Computed values

AgCuCdGeSe₂S₂ [C2] was studied in PBE0-1/3, where its mixing energy relative to AgCuCdGeSe₄ and AgCuCdGeS₄ in the I4̄ structure equals 5.965 meV per atom.